Calculated properties

corundum (Al2O3), Hf_Al-Ge_Al associate, charge +1, spin 1/2, about C3 symmetry, nucleus: O with 2 Al at 1.83 Å and 1 Hf at 2.06 Å, 2.34 Å from the atom with the most spin, mean of 3 alike
functional: DFT-HSE06
remark: this charge is never the stable one
principal component of A(¹⁷O) with the smallest absolute value: -58.6 MHz
oxygen-17 hyperfine interaction tensor eigenvalue with the middle absolute value: -58.8 MHz
¹⁷O principal hyperfine coupling constant (largest in magnitude): -113 MHz
A_iso^core(¹⁷O): 14.2 MHz

the reaction AlHCl2* → AlCl2* + H* on Co(0001)
functional: rev-vdW-DF2
remark: this method missed its lab check; no saddle, as the path falls straight to the products; the top lies below the separated reactants or products
apparent activation energy along the proposed path, relative to the reactant in the gas phase: -1.87 eV

gas-phase SiH2Cl2 activation by CoCl2 through oxidative addition to yield Co(SiH2Cl)Cl3
functional: ωB97M-V//ωB97X-D3(BJ)
Eckart tunneling factor at the highest transition state (100 °C, sextet path): 1
Eckart tunneling factor at the highest transition state (200 °C, sextet path): 1
Eckart tunneling factor at the highest transition state (300 °C, sextet path): 1
Eckart tunneling factor at the highest transition state (400 °C, sextet path): 1

CH2CCHC/HfSi(210) (Si termination, lattice parameters b < c < a)
functional: r2SCAN+rVV10//rev-vdW-DF2
remark: the same calculation in rev-vdW-DF2 missed its lab check
formation energy ΔE_f with respect to gaseous CH4 and H2: 4.80 eV

amorphous indium gallium zinc oxide with an atomic ratio of In:Ga:Zn = 5:1:3, Zn atom (bonded to 5 O; 3.78 Å from the defect) at two interstitial H from a split H2 (charge 0; as one H on metal and a hydroxyl; the metals nearest to either H are Zn at 1.7 Å, Zn at 2.0 Å, In at 2.5 Å, In at 2.6 Å and In at 2.6 Å)
functional: DFT-r2SCAN
remark: not checked against measurements; a learned potential made the glass; with the core hole its sign may differ
initial-state zinc 1s core-electron binding energy minus its mean value in the film without defects: -0.28 eV
ΔE_B(Zn 1s, initial state) with respect to the same site in the defect-free cell: -0.13 eV

cubic Y2O3 [Ia-3], F on O's site, net spin 0 μB at charge +1 and 1 μB at charge 0
functional: HISS
remark: the host also self-traps holes; such values missed their lab check
vertical PL energy, valence band hole captured by the defect at q = 0: 4.31 eV

an intermediate of the gas-phase ligand exchange PtH(CH3)(cod) + AlH3 → PtH2(cod) + AlH2(CH3), singlet, with both the old and the new bonds; cod: 1,5-cyclooctadiene
functional: ωB97X-D3(BJ)
Pt–C distance (bond broken in the reaction): 2.34 Å
Mayer bond order of the Pt–C bond broken in the reaction: 0.44
Al–H distance (bond broken in the reaction): 1.83 Å
Mayer bond order of the Al–H bond broken in the reaction: 0.38
Pt-H bond distance (bond that forms during the reaction): 1.72 Å
Pt–H Mayer BO (bond made in the reaction): 0.50

amorphous In-Ga-Zn oxide (In:Ga:Zn = 4:1:1), O atom (bonded to 4 In; to 3 In without the defect; 3.82 Å from the defect) at interstitial H (charge +1; as a hydroxyl; nearest metals Ga at 2.3 Å, Ga at 2.6 Å, In at 2.7 Å, Zn at 3.2 Å and In at 3.2 Å)
functional: DFT-r2SCAN
remark: not checked against measurements; a learned potential made the glass; without the cell's charged background, about 0.2 eV higher per unit of positive charge; with the core hole its sign may differ
initial-state oxygen 1s core-electron binding energy minus its mean value in the film without defects: -0.18 eV
ΔE_B(O 1s, initial state) with respect to the same site in the defect-free cell: 0.49 eV

baddeleyite-type HfO2, Si_Hf-Ba_Hf associate, charge -2, atom: Ba with 9 O at 2.38 to 3.36 Å, part of the defect
functional: PBEsol ΔSCF on r2SCAN geometries
remark: such values missed their lab check, which had only other elements
Ba 3d binding energy minus that of barium substituting for hafnium in charge state -2: 0.51 eV

protolytic equilibrium [Ca(C6H4O2)(H2O)6] ⇌ [Ca(C6H4O2)(OH)(H2O)5]⁻ + H⁺ in aqueous medium, ligand, in any protonation state: catecholate
functional: LC-ωPBE-D3(BJ)/SMD//B3LYP-D4 with no outer waters and a literature proton hydration energy
remark: the same calculation in ωB97M-V/SMD missed its lab check; the method's mean absolute error on like measurements is 4.1 log units
pKa value at 25 °C: 18.6

hydroxyl-covered monoclinic ZrO2(-111) with a bridging OH density of 4.5 × 10¹⁴ cm⁻², C atom (bonded to 2 C and F, and to Zr of the surface) of intact adsorbed hexafluorobutadiene, coverage 0.75 per nm²
functional: r2SCAN on r2SCAN+rVV10 geometries
Bader charge on C in the ground state: 0.29 e
Bader charge on core-ionised C, counting the hole's positive charge: -0.52 e
Bader electron gain ΔN of the adsorbate in response to core ionization (overestimates the transferred charge): 0.30

freestanding (111)-oriented ZrO2 thin film 6 cation layers thick, cut from the ferroelectric orthorhombic Pca2_1 phase, polar axis c, 1×2 cell, with 2 × (OH⁻ added on the positive face and H⁺ added on the negative face), doped with 1 Si for Zr per 92 Å² cell, dopants in the outermost cation layer at the polarization's positive face
functional: r2SCAN on r2SCAN+rVV10 geometries
remark: the same calculation in r2SCAN+rVV10 missed its lab check; includes a lasting rearrangement of the host
segregation energy, E(Si at this site) − E(Si at slab center): -1.631 eV per Si

transition state of the gas-phase protolysis Pt(CH3)2CpF + HF → Pt(CH3)CpF2 + CH4, singlet path
functional: ωB97X-D3(BJ)
length of the forming H–C bond: 1.28 Å
Mayer bond order of the developing hydrogen–carbon bond: 0.51

InAlP2 (P-4m2) with Cd on 12.5% of the In sites (1.4×10²¹ cm⁻³), ordered alloy, periodic array of neutral dopants, at the undoped r2SCAN lattice, no spin-orbit coupling
functional: TASK on r2SCAN geometries
remark: the same calculation in HSE06 missed its lab check
hole optical effective mass along c from the rigid bands of the pristine host at equal carrier density: 0.706 mₑ
optical (conductivity) effective mass of holes normal to the c axis (undoped host, RBA, same carrier density): 0.662 mₑ

product complex for the gas-phase ligand-exchange reaction Ta(CH3)3Br2 + Al(CH3)3 → Ta(CH3)4Br + Al(CH3)2Br, singlet
functional: ωB97X-D3(BJ)
Ta–Br distance (bond broken in the reaction): 2.75 Å
Mayer bond order of the Ta–Br bond broken in the reaction: 0.50
Al–C distance (bond broken in the reaction): 3.87 Å
Mayer bond order of the Al–C bond broken in the reaction: 0.00
Ta-C bond distance (bond that forms during the reaction): 2.17 Å
Ta–C Mayer BO (bond made in the reaction): 1.14

initially bare Si(100), with buckled dimers (p(2×2)), then modified (added H: 1.7 per nm²), recoil ejection of H from the surface, kick along the outward normal to the H atom, which has 1 H-Si bond to the surface and is outermost, 1.18 nm² cell at 0 K
functional: r2SCAN molecular dynamics
remark: this method missed its lab check on differences between elements' cohesive energies; from the kinematics of one elastic head-on hit from behind, so not a sputtering threshold
minimum He ion energy needed to transfer the threshold recoil energy: 5.59 eV
minimum Ne ion energy needed to transfer the threshold recoil energy: 19.8 eV
minimum Ar ion energy needed to transfer the threshold recoil energy: 37.4 eV
minimum Kr ion energy needed to transfer the threshold recoil energy: 76.5 eV
minimum Xe ion energy needed to transfer the threshold recoil energy: 119 eV
threshold incident electron energy E_th for knock-on ejection: 1.65 keV

hydroxylated (101) face of α-cristobalite SiO2 with 4.9 OH nm⁻² present as single silanols, band of the O-H stretch of weakly hydrogen-bonded OH bonded to Si (the lower in wavenumber of 2 such; 2 modes per cell) at the reacting site before the step O-H* + SiMe3(OMe) → O-SiMe2(OMe)* + CH4, 1.6 nm² cell
functional: rev-vdW-DF2
mean internuclear distance r of the bonds taking part in the stretch: 0.981 Å

ZrPtGa [P-62m, No. 189]
functional: r2SCAN+SOC
remark: not checked against measurements; the lattice has imaginary phonons at 295 K in one or more functionals
total Fermi surface area, summed over both spins: 11.0 Å⁻²
average carrier speed at the Fermi level: 5.70 ×10⁵ m/s
Fermi-level DOS per atom: 0.213 states/(eV atom)

reaction H2* + I* → HI* + H* on Al-terminated θ-CuAl2(001) precovered with 6.8 I per nm², 1.46 nm² cell
functional: r2SCAN+rVV10//rev-vdW-DF2
remark: not checked against measurements; the surface itself rearranges
ΔE_r (each adsorbed species calculated separately): -0.03 eV

CoSi2 [Fm-3m, No. 225], Ir randomly substituted for Co, 2.9 per 100 lattice sites, or 9% of the Co sites
functional: r2SCAN on PBEsol geometries
approx. Co share of PDOS(E_F): 73 %
approx. Si share of PDOS(E_F): 22 %
approx. Ir share of PDOS(E_F): 6 %

indium gallium oxide (amorphous, 1 In per 5 Ga), Ga atom (with a share of the trapped electrons; neighbours O at 1.88, 1.92 and 1.97 Å; nearest metal In at 2.64 Å; 1.49 Å from the defect) at an O vacancy (charge 0; the missing O was bonded to 1 In and 2 Ga; nearest metals In at 1.4 Å, Ga at 1.5 Å, Ga at 2.5 Å, In at 3.4 Å and Ga at 3.6 Å)
functional: HSE06 ΔSCF on r2SCAN geometries
remark: not checked against measurements; a learned potential made the glass
core-electron binding energy shift ΔCEBE of Ga 2p from the Ga mean in the defect-free film: 0.03 eV

the aqueous oxidation of the Si-Si bond of Si(OH)3-Si(SiH3)2GeH3 (a cluster model of SiGe) by H2O2, 3 further explicit waters, etchant at 1 mol/L, multistep oxidation
functional: LC-ωPBE-D3(BJ)/SMD//B3LYP-D4
remark: this method missed its lab check
activation free energy at 25 °C (largest rise from the reactants or any earlier minimum): 128.6 kJ/mol
log₁₀(k_TST/s⁻¹) per bond (25 °C, [etchant] = 1 M): -9.7

heavily doped GaP (F-43m) with 3.12% substitution of Ga by Si ([Si] = 7.7×10²⁰ cm⁻³), periodic array of neutral dopants, at the undoped r2SCAN lattice, no spin-orbit coupling
functional: DFT-r2SCAN
remark: the same calculation in HSE06 missed its lab check
calculated doping-induced band gap change between the host-like band edges: -0.053 eV

GaAlAs2 (space group P-4m2) in which O replaces 1.56% of the As atoms (3.4×10²⁰ cm⁻³), ordered alloy, periodic array of neutral dopants, at the undoped r2SCAN lattice, a competing form, site symmetry m
functional: DFT-r2SCAN
remark: not checked against measurements
total-energy difference relative to the preferred form with mm2 site symmetry: -0.02 eV
average O nearest-neighbor distance: 2.439 Å
min. NN distance of O: 1.746 Å
largest distance from O to a nearest neighbor: 3.220 Å
displacement of the O atom from its ideal lattice site: 0.81 Å
spin magnetic moment per dopant atom: 0.99 Bohr magnetons